Crystal, System, Method, Remark, Result
"indium gallium oxide (amorphous, 2 In per 1 Ga)", "In atom (bonded to 6 O at 2.09 to 2.27 Å), quenched sample no. 4, free of defects", HSE06 on r²SCAN geometries, "such values missed their lab check, which had only other elements; a learned potential made the glass", quadrupole coupling C_Q of ¹¹⁵In 225 MHz
reaction Si3H8* → SiH3SiH2* + SiH3* on Si-terminated tetragonal MoSi2(112) precovered with 5.6 I per nm², cell cross-section 1.24 nm^2, harmonic transition-state theory on rev-vdW-DF2, "this method missed its lab check on clean surfaces' barriers; the surface itself rearranges; the barrier may be far too high, as the path may not begin at the reactant's lowest pose; the layer rearranges into a higher form than its reference, and a lower one may exist; the search may have missed a lower arrangement of the layer; only an estimate, as no saddle converged", log10 of the forward rate constant in s⁻¹ (200 °C) -15.8; log10 of the forward rate constant in s⁻¹ (300 °C) -11.2; log10 of the forward rate constant in s⁻¹ (400 °C) -8.0